Calculated properties

crystal, space group, case, functional, remark, result
wurtzite aluminum nitride, "P6_3mc, no. 186", "Hf_Al-Ca_Al, charge +1, spin 1/2, about C1 symmetry, nucleus: Al with 4 N at 1.85 to 1.90 Å, 1.9 Å from the atom with the most spin, the higher in isotropic coupling's size of 2 such", DD-PBE0 on HSE06 geometries, the isotropic part lacks core polarization, isotropic hyperfine parameter a for ²⁷Al -28.4 MHz; ²⁷Al dipolar hyperfine coupling b (A∥ = a_iso + 2b) 0.85 MHz
InGaZnO4 in non-crystalline form, -, "reaction In-O + NH3 → In-NH2 + H-O of one molecule with one In-O bond, at one 2.14 Å bond picked as typical, with the attacked In bonded to 6 O, and the leaving O to 1 Ga and 2 In at angles of 120° and 131° to the bond, at the transition state", r2SCAN+rVV10, a learned potential made the glass; other bonds change too, attacked-In Bader charge 1.89 e; net atomic charge of the leaving O from Bader analysis -1.33 e; net atomic charge of the molecule's N from Bader analysis -1.42 e; Bader charge of the transferred hydrogen 0.58 e
"La2O3(0001) (hexagonal, hydroxylated, 10.0 OH/nm²)", -, "I atom (in H2ISi; bonded to Si) of reacted SiH2I2 (split into H2ISi (on O) and I (on La)), coverage 0.83 per nm²", HSE06 ΔSCF on r2SCAN+rVV10 geometries, "not checked against measurements; one of several forms of this termination; the surface is metastable, as it has a lower form; other products may be lower; a little less sure, as it converged slowly", ΔBE(I 3d5/2) vs. I bonded to Si in SiH2I2(g) -2.76 eV
interstitial O near the Al2O3–In0.5Ga0.5As(001) interface (As-terminated In0.5Ga0.5As), -, "0.4 Å into the In0.5Ga0.5As from interface 1, the upper As-terminated (001) face of In0.5Ga0.5As against Al2O3, bonded to 3 Al at charge 0, bonded to 3 Al at charge -2", HSE06 hybrid DFT, one site in one model; the defect moves or rebonds away from this site, "net spin polarization N↑ − N↓ in charge state 0 0.00 μB; closest-neighbor bond length of the O atom, to Al, charge state 0 1.748 angstrom; intrinsic atomic orbital (IAO) partial charge of O in charge state 0 -0.91 e"
amorphous In-Ga-Zn oxide (In:Ga:Zn = 3:1:2), -, "H atom (neighbours In at 1.89 Å (which has 4 O), In at 1.91 Å (5 O); nearest O at 2.33 and 2.35 Å) at an O vacancy with one H 3.6 Å away (charge 0; as H on metal; the missing O was bonded to 3 In and 1 Ga; the metals nearest to the vacant site are Zn at 1.7 Å, Ga at 1.8 Å, In at 2.5 Å, Zn at 2.9 Å and Zn at 3.5 Å)", LAK on r2SCAN geometries, a learned potential made the glass; this form is never the stable one in HSE06, atomic s spin population ρs in the PAW sphere 0.006 electrons
a-GaZnO (Ga:Zn = 1:2), -, "O atom (neighbours Ga at 1.85 Å (which has 4 O), Ga at 1.91 Å (3 O), Zn at 1.94 Å (4 O); 3.21 Å from the defect) at an O vacancy (charge 0; the missing O was bonded to 3 Ga; nearest metals Ga at 1.4 Å, Ga at 1.7 Å, Ga at 2.4 Å, Zn at 3.4 Å and Zn at 3.7 Å)", r2SCAN meta-GGA, such values missed their lab check; a learned potential made the glass; includes a lasting rearrangement of the glass, oxygen-17 quadrupolar coupling C_Q 5.72 MHz; ηQ 0.62
scission by HF(aq) with H3PO4(aq) of the Si–N bond in the Si(NH2)(OH)2-N(SiH3)2 cluster model of SiN_x, -, "3 further explicit waters, etchant at 1 mol/L, its parts already together, associative path", PBE0-D3(BJ)/SMD//B3LYP-D4, "this method missed its lab check; the change with temperature is unreliable; probably overstates the barrier, as another protonated group would leave first; ωB97M-V's Si-N barriers are far below those from measured etch rates", decadic logarithm of the Eyring–Polanyi rate per bond in s⁻¹ at 80 °C with the pre-formed etchant complex at 1 mol dm⁻³ 9.0; decadic logarithm of the Eyring–Polanyi rate per bond in s⁻¹ at 160 °C with the pre-formed etchant complex at 1 mol dm⁻³ 9.5
bare (111)-oriented platinum surface, -, "Si atom (in Cl2Si; bonded to 2 Cl, and to 3 Pt of the surface) of reacted Si2Cl6 (split into Cl3Si (on Pt), Cl2Si (on Pt) and Cl (on Pt)), coverage 0.94 per nm²", r2SCAN ΔSCF on r2SCAN+rVV10 geometries, "its lab check passed, but had no case like this; other products may be lower", Si 2p3/2 core-level binding energy relative to EF (calibrated against one experimental peak) 100.72 eV
Ga on Si's site near the interface of Si3N4 on the polar faces of GaN, -, "5.0 Å into the amorphous Si3N4 from interface 2, the N face, (000-1), of GaN against Si3N4, at a site bonded to 4 N", TASK, one site in one model; involves a charge at which the stack's own anions bond to each other; the same calculation in HSE06 missed its lab check, "effective correlation energy U (negative for negative-U behavior), charge state 0 0.81 eV"
Ge(110):Cl, -, "reaction PH3(g) + Cl* → PH2* + HCl(g) (exchange with a surface group; the two bonds swap partners) at a surface Ge atom, 1.36 nm² cell", RPBE//r2SCAN+rVV10, not checked against measurements; includes the strain of a crowded layer, energy barrier measured from the adsorbed state 2.84 eV; relative energy of the transition state (zero = separated reactants) 2.87 eV; reverse reaction barrier relative to the adsorbed product state 2.65 eV; overall energy barrier including desorption (largest rise from any state to a later one) 2.87 eV
amorphous Ti24W36N40, -, "melt-quenched, atoms at rest", PBEsol + Kubo-Greenwood, "the same calculation in r2SCAN missed its lab check on glasses; its elements have begun to separate, so it may depend on the cell's size; a learned potential made the glass", zero-temperature resistivity 225 μΩ-cm
zinc-blende SiGe, F-43m, "Y on Si's site, an ordered alloy, charge 0, spin 1/2, about Cs symmetry, nucleus: Ge with 4 Si at 2.39 to 2.42 Å, 3.19 Å from the atom with the most spin, mean of 2 alike", PBEsol on HSE06 geometries, sensitive to the k-mesh, spin-up minus spin-down electron count in the atom's Voronoi cell 0.013 electrons
"hydroxylated wurtzite ZnO(0001), with 5.6 bridging OH per nm²", -, "O atom (in C2H5OZn; bonded to C and Zn, and to Zn of the surface) of the adsorbed product of the step O-ZnEt* + H2O2 → O-Zn(OEt)* + H2O (earlier: ZnEt2 binds at O-H and loses Et as C2H6), coverage 0.92 per nm²", PBEsol ΔSCF on r2SCAN+rVV10 geometries, not checked against measurements; the slab has an unscreened polarization field; the product may have lower forms, O 1s core-level shift (CLS) referenced to the O with H and O as bonded neighbors in isolated gas-phase H2O2 -6.67 eV
6-layer MoS2 in AbA BcB CaC BcB AbA BcB stacking, -, "sites lettered from the bottom, anions in capitals", rev-vdW-DF2, not checked against measurements, VBM relative to the vacuum level above -5.495 eV; CBM vs. vacuum (top surface) -4.590 eV
HF2⁻ attack on a Ti(OH)3-OTi(OH)3 cluster representing TiO2 with Ti–O bond rupture in aqueous medium, -, "1 further explicit water, etchant at 1 mol/L, a path on which the metal first binds the new group", r2SCAN-D4/SMD//B3LYP-D4, "this method missed its lab check; the metal has fewer neighbors than in many solids, so may react far more easily than its film; the metal may hold too few waters; with so few waters the barrier may be far off; ωB97M-V's barriers on metals are below measured ones; forms with a further bridge, which can be much lower, were left out", ΔG‡ at 25 °C (maximum rise in G from the reactants or any prior minimum) 48.0 kJ mol⁻¹; log10 of the Eyring rate constant per bond (s⁻¹) at 25 °C and 1 M etchant 4.4
isolated Na adatom on Au(111), -, -, r2SCAN+rVV10, this method missed its lab check on barriers, adatom migration barrier for hopping in the most favourable direction 0.023 eV
hydroxylated bixbyite In2O3(111) surface with 3.4 bridging OH groups per nm², -, "Cl atom (bonded to 2 In of the surface) of reacted SiMe3Cl (split into C3H9Si (on O) and Cl (on In)), coverage 0.56 per nm²", r2SCAN+rVV10, other products may be lower, shortest Cl–In bond length to the surface 2.63 angstrom; length of the longest bond from chlorine to surface indium 2.83 angstrom; height above the topmost non-hydrogen atom of the adsorbate-free surface 0.5 angstrom
cubic copper, "Fm-3m, no. 225", "cleavage along a (100) plane doped with Hf at Cu sites, 3.92 Hf per nm² or 1 per 4 primitive cells of the plane, neutral cell, cut between atomic planes 1.79 Å apart", r2SCAN+rVV10 on r2SCAN geometries, the same calculation in r2SCAN missed its lab check, "relaxed ΔW_sep per Hf atom (bulk-to-surface E_seg, negative if embrittling) -0.12 eV; relative change in relaxed W_sep vs. the pure crystal -1.8 %"
a-GaZnO (Ga:Zn = 1:5), -, "O atom (bonded to 1 Ga and 3 Zn; 3.21 Å from the defect) at an O vacancy holding two H (charge 0; as two H on metals; the missing O was bonded to 1 Ga and 3 Zn; nearest metals Ga at 1.6 Å, Zn at 2.1 Å, Zn at 2.2 Å, Zn at 3.0 Å and Zn at 3.5 Å)", LAK on r2SCAN geometries, such values missed their lab check; a learned potential made the glass; includes a lasting rearrangement of the glass, oxygen-17 quadrupolar coupling C_Q 2.76 MHz
4H-SiC (P63mc) with V on 1.56% of the Si sites (7.6×10²⁰ cm⁻³), -, "periodic array of neutral dopants, site beside 4 C (quasi-cubic), at the undoped r2SCAN lattice, site symmetry m, no spin-orbit coupling", r2SCAN meta-GGA, "not checked against measurements; another form is close in energy, and other methods may prefer it", "computed ⟨EIB⟩ − EV of the lowest majority-spin gap impurity band 1.11 eV; computed lowest majority-spin in-gap impurity band, lower edge relative to the valence band maximum 1.08 eV; computed upper band edge of the lowest majority-channel dopant band within the bandgap, referenced to the VBM 1.15 eV; electron occupancy of the lowest spin-up (majority) impurity band in the gap 100 %; V character of the lowest majority spin in-gap impurity band 82 %; V-neighbor weight of the lowest impurity band in the majority-spin gap 4 %"
cubic silicon, "Fd-3m, no. 227", "Ru interstitial at the perfect screw dislocation, Burgers vector 1/2⟨110⟩, line along ⟨110⟩, core structure: glide set, reconstructed with a double period, one defect per 15.4 Å of line", HSE06 on r2SCAN geometries, the same calculation in r2SCAN missed its lab check, binding energy to the dislocation in charge state 0 (positive = attractive) 0.95 eV
MoO2F2 adsorbed on Mo(110) precovered with 10.7 CO per nm², -, 1.12 nm² cell, r2SCAN+rVV10//rev-vdW-DF2, the same calculation in rev-vdW-DF2 missed its lab check on clean surfaces; it may split as it lands, change in E_ads with respect to the pristine surface (positive = less strongly bound) 1.36 eV
β-Si3N4(0001) surface with 6.0 NH2 and 6.0 NH groups per nm², -, "Cl atom (in Cl3H5HfN3Ti; bonded to Ti; accepting 2 H bonds from N) of the adsorbed product of the step Hf-N-H* + TiCl4 → Hf-N-TiCl3* + HCl (earlier: HfCl4 binds at N-H and loses Cl as HCl, then NH3 replaces the grafted group's Cl with NH2, releasing HCl (three times)), coverage 0.67 per nm²", HSE06 ΔSCF on r2SCAN+rVV10 geometries, "its lab check passed, but had no case like this; the product may have lower forms", "EB(Cl 2p3/2) (adsorbate-free surface E_vac = 0, calibrated to one experimental line) 201.25 eV"
the reaction Hf(CH3)Cp2* → Hf(CH3)(Cp)* + (Cp)* on Si-terminated HfSi(210) (axes b < c < a), -, -, harmonic transition-state theory on r2SCAN+rVV10//rev-vdW-DF2, the same calculation in rev-vdW-DF2 missed its lab check on barriers, "200 °C forward rate constant, log10(k/s⁻¹) 9.4; 300 °C forward rate constant, log10(k/s⁻¹) 10.0; 400 °C forward rate constant, log10(k/s⁻¹) 10.4; log10(k_rev/s⁻¹) at 300 °C, per site at unit coverages 5.8"
rutile TiO2 with 1 In for Ti and 1 interstitial Li in 16 formula units, -, "lowest arrangement found, stress-free, space group P1", GGA-PBEsol, not checked against measurements; the rutile cell can't hold a distortion that may lower it, "lowest non-acoustic phonon frequency at the gamma point (49-atom cell, LO-TO splitting omitted) 54 1/cm; maximum zone-center optical frequency ω_max for the 49-atom cell excluding LO-TO splitting 801 1/cm"
cubic boron nitride, -, "Si_B-S_N, in its lowest form at each charge", HSE06 hybrid DFT, the pair may not be bound; not checked against measurements, "shift of the defect formation energy on -1.5% hydrostatic volume change, q = +2, Fermi level pinned at the valence band maximum 635 meV; shift of the defect formation energy on +1.5% hydrostatic volume change, q = +2, Fermi level pinned at the valence band maximum -619 meV; change in defect formation energy at -2% biaxial strain in the (001) plane, most favorable orientation, charge state +2, Fermi level at the VBM 1540 meV; change in defect formation energy at +2% biaxial strain in the (001) plane, most favorable orientation, charge state +2, Fermi level at the VBM -916 meV; ΔE_form (-1% strain, uniaxial stress ∥ [110], q = +2, EF at VBM, most stable orientation) 422 meV; ΔE_form (+1% strain, uniaxial stress ∥ [110], q = +2, EF at VBM, most stable orientation) -248 meV"
tantalum occupying one tungsten site in a single layer of 2H-WSe2 in vacuum with both in-plane lattice constants reduced by 2%, -, -, rev-vdW-DF2, depends on the cell's size; a carrier spreads over the cell; such values missed their lab check, E(0/-) - E_VBM 0.44 eV; E_CBM - E(0/-) 1.10 eV; (0/-1) transition level referenced to vacuum -4.79 eV
clean (10-10) surface of GaN, -, "C atom (bonded to H, N and C; one of 2 alike) of intact adsorbed pyridine, coverage 1.01 per nm²", PBEsol ΔSCF on r2SCAN+rVV10 geometries, "its lab check passed, but had no case like this; less sure, as electrons probably drifted into a level that the hole pulls down", "EB(C 1s) (adsorbate-free surface E_vac = 0, calibrated to one experimental line) 291.40 eV"
Ru(Me-amd)2(CO)2 adsorbed on Ru(10-15) precovered with 5.9 CH3 per nm², -, "1.69 nm² cell, Me-amd: N,N'-dimethylacetamidinate", rev-vdW-DF2, "the layer rearranges into a higher form than its reference, and a lower one may exist; the search may have missed a lower arrangement of the layer", shortest bond from adsorbate Ru to surface Ru 2.95 angstrom; nearest-neighbour N_ads–Ru_surf distance 2.02 angstrom; nearest-neighbour C_ads–Ru_surf distance 2.01 angstrom; nearest-neighbour O_ads–Ru_surf distance 2.23 angstrom; longest Ru-N bond length in the adsorbate 2.33 angstrom; longest C-N bond length in the adsorbate 1.47 angstrom
4H-SiC, P63mc, "Be on C's site, 4H polytype, charge -1, spin 1/2, on the quasi-cubic site of C, about Cs symmetry, nucleus: Si with 3 C at 1.88 to 1.92 Å and 1 Be at 2.02 Å, 2.02 Å from the atom with the most spin, mean of 2 alike", HSE06 hybrid DFT, -, spin-up minus spin-down electron count in the atom's Voronoi cell 0.159 electrons; s contribution to the site's PAW-sphere spin magnetisation 0.019 electrons; atomic p spin population ρp (PAW sphere) 0.084 electrons; d contribution to the site's PAW-sphere spin magnetisation 0.010 electrons
wurtzite beryllium oxide, -, "Ni_i diffusion, path: the lowest for long-range travel within one plane, charge 0", GGA-PBEsol, a rival form or path lies close; not checked against measurements, lowest eigenvalue of the saddle-point elastic dipole tensor relative to the orientation-averaged ground state (positive for lattice expansion) -6.3 eV; intermediate principal value of the saddle-point elastic dipole tensor relative to the orientation-averaged ground state (positive = expansive) -0.6 eV; largest principal value of the saddle-point elastic dipole tensor relative to the orientationally averaged ground-state dipole tensor (positive for lattice expansion) 7.4 eV
single interstitial Re atom in a-Mo2C, -, "relaxed from the largest voids, mean over sites", r2SCAN meta-GGA, not checked against measurements; a learned potential made the glass, solution energy with respect to elemental bulk Re 1.27 eV